Computed values

We ran r2SCAN+rVV10 on the band of the rock of CH3 bonded to Si (mixed with the antisymmetric Si-C stretch of CH3 bonded to Si; the 3rd highest in wavenumber of 3 such; 2 modes per cell) at the reacting site before the step O-SiMe3* + ZrCl4 → O-ZrCl3* + SiMe3Cl (earlier: SiMe3(NMe2) binds at O-H and loses NMe2 as HNMe2) on α-cristobalite SiO2(101) with 4.9 single silanols per nm² (1.6 nm² cell) (remark: such values missed their lab check in r2SCAN+rVV10; less sure, as it couples to atoms that were held) and found that its intensity-weighted mean harmonic frequency is 666 1/cm and its harmonic wavenumber ν̃ of the deuterated analogue (D instead of H) is 502 1/cm. We ran HISS on interstitial O near the interface of SiO2 on Si0.5Ge0.5(001) strained to Si (0.9 Å into the Si0.5Ge0.5 from interface 2, bonded to 1 Ge + 1 Si at charge 0, bonded to 2 Si at charge -2) (remark: one site in one model; its rebonding leaves an atom further out short of a bond; its depth differs with its charge; the same calculation in HSE06 missed its lab check) and found that its effective correlation energy U (negative for negative-U behavior), charge state -1 is -0.98 eV. When dissolved Ni in Nb4N3 (I4/mmm) (rich limits set by the pure elements or spontaneous vacancies, ignoring other compounds) is calculated with optB86b-vdW on r2SCAN geometries (remark: the same calculation in r2SCAN missed its lab check; this route is in doubt), the Q (V_Nb mechanism, equilibrium, Nb-rich, from the most stable site) is 5.69 eV and the activation energy for Nb-vacancy-mediated diffusion at equilibrium under N-rich conditions, referenced to the most stable site is 2.98 eV. We ran RPBE//r2SCAN+rVV10 on the reaction TiCl4 → TiCl3* + Cl* (dissociative adsorption) on β-Ga2O3(010) without adsorbates (1.37 nm² cell) (remark: not checked against measurements; other bonds change too) and found that its E(product) − E(separated reactants) is -1.92 eV. We ran LAK on r2SCAN geometries on an O atom (bonded to 2 In, 1 Ga and 1 Zn at 1.94 to 2.22 Å) in a-InGaZnO (In:Ga:Zn = 5:1:6) (defect-free, quenched sample 5) (remark: such values missed their lab check; a learned potential made the glass) and found that its oxygen-17 quadrupolar coupling C_Q is 2.55 MHz. When the reaction Si-H* + Fe(iPr-amd)2 → Si-Fe(iPr-amd)* + HiPr-amd (ligand exchange on a hydrogen-ended surface; iPr-amd = N,N'-diisopropylacetamidinato) on Si(100)-(2×1), with one H on each dimer atom (1.18 nm² cell) is calculated with transition-state theory on rev-vdW-DF2//r2SCAN+rVV10 (remark: not checked against measurements; crowded by its periodic images; the products lie above the transition state), the lg(k/s⁻¹), adsorbed state → TS, at 100 °C is 5.6, the lg(k/s⁻¹), adsorbed state → TS, at 200 °C is 7.0, the lg(k/s⁻¹), adsorbed state → TS, at 300 °C is 8.0 and the lg(k/s⁻¹), adsorbed state → TS, at 400 °C is 8.7. We ran r²SCAN on (0001) cleavage through a layer of substitutional Ta on Ru sites in ruthenium (P6_3/mmc, no. 194) (15.79 Ta per nm² or 1 per primitive cell of the plane, neutral cell, cut between atomic planes 2.13 Å apart) (remark: not checked against measurements; may be of another magnetic state) and found that its energy per unit cross-sectional area to cleave into two relaxed surfaces is 5.75 J/m^2. We ran ωB97M-V/SMD//B3LYP-D4 on the formation of CH3COOH and Si(OH)(GeH3)(SiH3)(OGeH3) from CH3C(O)OOH and Si(OH)(GeH3)2(SiH3) in aqueous solution (undissociated molecules at 1 mol/L in pure water, no explicit solvent) (remark: checked against only a few measurements) and found that its reaction Gibbs energy ΔrG at 25 °C is -448.2 kJ mol⁻¹ and its electronic energy of reaction is -453.3 kJ mol⁻¹. When an O atom (neighbours Ga at 1.93 Å (which has 3 O), Zn at 2.02 Å (4 O), Zn at 2.02 Å (4 O), Zn at 2.04 Å (4 O); 2.87 Å from the defect) at an O vacancy holding one H (charge 0; as H on metal; the missing O was bonded to 2 Ga and 1 Zn; nearest metals Zn at 1.7 Å, Ga at 2.1 Å, Ga at 2.1 Å, Ga at 3.4 Å and Zn at 3.4 Å) in amorphous oxide of Ga and Zn in the atomic ratio 1:2 is calculated with HSE06 on r2SCAN geometries (remark: a learned potential made the glass; it may ionize in a larger cell; this form is never the stable one in HSE06), the s-projected atomic spin population (PAW sphere) is 0.010 electrons and the p contribution to the atom's net spin in its projector augmented-wave (PAW) sphere is 0.057 electrons. We ran RPBE//r2SCAN+rVV10 on Ge(110), with one H on each top Ge atom, after adsorbing 4.4 O per nm² (1.36 nm² cell) (remark: r2SCAN+rVV10 missed its lab check on level shifts) and found that its E_vac(modified) − E_vac(unmodified), each relative to the potential deep in the slab is 0.75 eV. We ran r2SCAN+rVV10 on the etch step Br2(g) → Br (on 1 As) + Br (on 1 In) (Br2 breaking its Br-Br bond) on clean (110) facet of InAs (1.57 nm² cell) (remark: its k-points omit Γ, so the gap may be too wide) and found that its computed E_gap (thin slab, incl. surface states, before reaction) is 1.68 eV and its computed electronic gap of the thin slab model with surface-bound products, counting surface states is 1.62 eV. When the GaN(0001) surface precovered with 3/4 ML NH2 and 1/4 ML NH3 atop Ga, with 1.0 HCl per nm² then adsorbed (1.05 nm² cell) is calculated with rev-vdW-DF2//r2SCAN+rVV10 (remark: a rebuilt layer, which a real surface needn't reach; the polar slab has an unscreened field), the E_vac(modified) − E_vac(unmodified), each relative to the potential deep in the slab is 0.63 eV. When an O atom (bonded to 2 In and 1 Ga at 1.91 to 2.19 Å) in amorphous oxide of In and Ga in the atomic ratio 1:1 (defect-free, quenched sample 6) is calculated with LAK on r2SCAN geometries (remark: such values missed their lab check; a learned potential made the glass), the oxygen-17 quadrupolar coupling C_Q is 2.94 MHz. When an O atom (neighbours Ga at 1.93 Å (which has 4 O), In at 2.17 Å (5 O), In at 2.19 Å (5 O), In at 2.20 Å (5 O); 3.79 Å from the defect) at an O vacancy holding one H (charge +1; as H on metal; the missing O was bonded to 3 In; nearest metals In at 2.0 Å, In at 2.5 Å, In at 3.2 Å, In at 3.3 Å and Ga at 3.5 Å) in a-InGaZnO (In:Ga:Zn = 3:2:1) is calculated with LAK on r2SCAN geometries (remark: such values missed their lab check; a learned potential made the glass), the oxygen-17 quadrupolar coupling C_Q is -2.37 MHz and the asymmetry parameter η of the electric field gradient tensor is 0.63. We ran transition-state theory on RPBE with r2SCAN+rVV10's prefactor on a single tin adatom at the B-type step edge, with its triangular microfacet, on copper (111) (remark: the same calculation in r2SCAN+rVV10 missed its lab check on barriers) and found that its edge-diffusion jump rate per path along the base of the step at 25 °C is 1e+08 s⁻¹, its edge-diffusion jump rate per path along the base of the step at 100 °C is 7.1e+08 s⁻¹, its edge-diffusion jump rate per path along the base of the step at 250 °C is 6.6e+09 s⁻¹ and its edge-diffusion jump rate per path along the base of the step at 400 °C is 2.3e+10 s⁻¹. When ZrI2* → ZrI* + I* on the Al-terminated D0₂₃ ZrAl3(110) surface is calculated with rev-vdW-DF2 (remark: this method missed its lab check), the Ea from the adsorbed reactant is 0.61 eV. When gaseous As(CF3)2 (name: bis(trifluoromethyl)arsenic) is calculated with binary-encounter-Bethe (BEB) theory on G0W0 levels//ωB97X-D3(BJ) (remark: not checked against measurements), the total EI cross section (12 eV) is 0.148 Å², the total EI cross section (15 eV) is 0.711 Å², the total EI cross section (20 eV) is 2.37 Å², the total EI cross section (30 eV) is 6.33 Å², the total EI cross section (50 eV) is 10.6 Å² and the total EI cross section (70 eV) is 12.4 Å². When a shorted capacitor of polar (Pca21) Hf0.5Zr0.5O2 (001) between O-ended IrO2(100) electrodes (8 cation planes thick, ordered alloy, rutile IrO2 strained to fit the film, abrupt single-domain model, polarization counted from cubic fluorite, with 1 O added for each outermost cation at its top interface, polarized toward the top interface, at the interface that the polarization points toward) is calculated with r2SCAN+rVV10 (remark: not checked against measurements; the film reconstructed here), the areal density of O-O bonds is 1.3 per nm², the shortest length of O-O bonds is 1.41 Å and the mean length of O-O bonds is 1.41 Å. When the gas-phase reaction Ru(C2H5)Cp(CO)2 + Si(OH)(OSiH3)3 → Ru(C2H5)(OH)(CO)2 + Si(OSiH3)3(cyclo[CHCHCHCHCH]) (second reactant: a molecular model of a lone silanol; surface modeled: silica) is calculated with transition-state theory with Eckart tunneling on PBE0-D3(BJ)//ωB97X-D3(BJ) (remark: not checked against measurements; another of the model's groups binds in the highest saddle, which may lie too low), the log10(k∞/cm³ molecule⁻¹ s⁻¹) at 100 °C is -45.8, the log10(k∞/cm³ molecule⁻¹ s⁻¹) at 200 °C is -38.8, the log10(k∞/cm³ molecule⁻¹ s⁻¹) at 300 °C is -35.1 and the log10(k∞/cm³ molecule⁻¹ s⁻¹) at 400 °C is -32.5. We ran rev-vdW-DF2 on an ordered monolayer of the thiol C11H25NS (R-SH → RS* + ½ H2, R = 11-aminoundecyl) on adsorbate-free RuAl(110) (5.32 molecules per nm², 2 per cell) (remark: r2SCAN+rVV10's magnetism here may be an artefact) and found that its tail gauche bond count is 0 per cell, its ⟨N_bonds⟩ (molecule–surface) is 2 per molecule and its average length of the bonds between the molecule's sulfur and surface ruthenium is 2.35 Å. When an O atom (bonded to 2 In and 1 Ga at 1.85 to 2.12 Å) in a-InGaZnO (In:Ga:Zn = 1:2:1) (defect-free, quenched sample 5) is calculated with LAK on r2SCAN geometries (remark: such values missed their lab check; a learned potential made the glass), the oxygen-17 quadrupolar coupling C_Q is -3.20 MHz. We ran r2SCAN with semicore states on an In atom (bonded to 4 O at 2.03 to 2.14 Å) in amorphous oxide of In and Zn in the atomic ratio 5:1 (defect-free, quenched sample 5) (remark: such values missed their lab check, which had only other elements; a learned potential made the glass) and found that its quadrupole coupling constant C_Q of ¹¹⁵In is 307 MHz. We ran HSE on a Ta-on-Ga substitution (Ta_Ga) in zinc-blende gallium phosphide (F-43m, no. 216) (net spin 2 μB at charge 0 and 1 μB at charge -1) (remark: the spin is unsure; such barriers missed their lab check, and real ones can be far lower) and found that its classical activation energy for electron capture at charge 0, from the CC diagram is 0.00 eV and its Marcus electron-capture barrier, q = 0 is 0.00 eV. We ran optB88-vdW on rev-vdW-DF2 geometries on an ordered monolayer of the carboxylic acid C11H5F17O2 (R-COOH → RCOO* + H*, R = 1H,1H,2H,2H-perfluorodecyl, H* on a surface anion) on bare wurtzite ZnO(10-10) (1.99 molecules per nm², 1 per cell) (remark: not checked against measurements) and found that its energy of reaction per attached molecule starting from the unfunctionalised substrate and the gas (negative if downhill) is -3.59 eV.